{"compound": "hydrogenated amorphous silicon carbide (SiC:H) with 42% H (modelled as Si40C44H60)", "system": "reaction Si-Si + H2S → Si-SH + H-Si of one molecule with one Si-Si bond, at one 2.31 Å bond picked as typical, with the attacked Si bonded to 1 H, 2 C and 1 Si, and the leaving Si to 2 C and 2 Si at angles of 103°, 113° and 114° to the bond, in the product", "method": "r2SCAN+rVV10", "remark": "the glass is a bond-switching model", "distance between the attacked and leaving Si atoms [angstrom]": 3.48, "r(Si_attacked–S_molecule) [angstrom]": 2.11, "distance d(S–H) between the molecule's S and the H being transferred [angstrom]": 3.00, "leaving Si–transferred H separation [angstrom]": 1.46}
{"compound": "monoclinic hafnium oxide", "space_group": "P21/c, no. 14", "system": "tellurium dopant on an oxygen site (Te_O), charge +1, spin 1/2, on the O site with 3 Hf at a mean 2.08 Å, about C1 symmetry, nucleus: Hf with 6 O at 2.02 to 2.26 Å and 1 Te at 2.93 Å, 2.93 Å from the atom with the most spin", "method": "DD-PBE0 on HSE06 geometries", "remark": "this charge is never the stable one; the isotropic part lacks core polarization", "¹⁷⁷Hf Fermi contact hyperfine interaction [MHz]": 13.0, "¹⁷⁷Hf anisotropic hyperfine parameter b (A∥ = a + 2b) [MHz]": 1.81}